DFT results

Crystal; Method; Remark; Dissociation energy at 0 K [eV]
gas-phase dissociation ZnMe(OSiH3)⁻ → Zn(OSiH3)⁻ + CH3; ωB97M-V//ωB97X-D3(BJ); not checked against measurements; 1.27